Calculated properties

Q: What does hybrid DFT (HSE06) give for K2MgSbI (#194)?
A: The computed band gap is 2.03 eV.

Q: What does r²SCAN0 give for Na2CaMgF6 (R3)?
A: The computed band gap is 10.35 eV.